formula, symmetry, system, functional, remark, result
rocksalt rubidium bromide, Fm-3m, +2% (001) biaxial strain, PBE, -, "hole mass (harmonic mean over directions) 1.627 m_e; energy relative to the unstrained cell 2.892 meV/atom; mean in-plane stress, positive in tension 0.515 GPa"
Al2CdSe2Te2, Ama2, "50% unlike-species pairs, C2 ordering", PBEsol, -, hole mass (harmonic mean over directions) 0.284 m_e; energy relative to the C2 order with 67% unlike pairs 45.59 meV/atom
HfTiO4 (hafnium titanate), I-4m2, -, PBE, -, hole mass (harmonic mean over directions) 2.551 m_e
Cu2GaO4Sc, P-3m1, -1.5% (0001) biaxial strain, r2SCAN, doubtful, hole mass (harmonic mean over directions) 1.236 m_e